First-principles data

formula  symmetry  system  method  remark  result
β-divanadium pentoxide  -  -  a search for hops corrected in HSE06 (with a learned potential, which alone relaxed some or all structures)  here with no correction for the supercell's size  Em(V_O) along the lowest-barrier path (HSE06) 0.95 eV
tetragonal TaGa2Al  I4/mmm  -  DFT-r2SCAN  -  volume per atom 15.5 Å3/atom
rhombohedral LiBaLaWO6  R3  -  DFT-HSE06  -  calculated lowest direct bandgap 4.64 eV
tetragonal BaPd2Cd2  I4/mmm  -  DFT-PBEsol  -  volume per atom 23.1 Å3/atom
In4SiTe3Se  Pa-3  -  r²SCAN+rVV10  -  weighted surface energy γ̄ (Wulff shape) 0.60 J/m2; Wulff shape flatness 1; equilibrium crystal shape (ECS) elongation 1; sphericity of the Wulff shape 0.96; formation energy E_f of 5 nm NPs -0.237 eV per atom
monoclinic NaMn15Se15At  C2  -  DFT-HSE06  -  magnetic moment 0.00 μB/atom
rhombohedral AcAgO2  R-3m  -  HSE06 with spin-orbit coupling where it matters, over all directions  -  me* 0.63 mₑ
hexagonal HgXe35  P-6m2  (10-11) surface plane  r²SCAN+rVV10  -  surface energy 0.07 J/m2